Computed values

Within MACE-MPA-0 (machine-learned potential), AgCdAsS4 (space group I-4) is found to have a bulk elastic modulus of 24 GPa.
Within PET-OMat-S (machine-learned potential), AgCu (space group P63/mmc) is found to have a mean atomic volume of 17.0 Å³/atom.
Within rev-vdW-DF2, AgTlS (space group P4/nmm) (remark: without LO-TO splitting) is found to have a highest optical phonon frequency at Γ of 222 cm^-1.
Within rev-vdW-DF2, ordered GeSe0.5Te0.5 (space group R3m) (+3% biaxial strain in the (0001) plane) is found to have a mean atomic volume of 27.6 Å³/atom.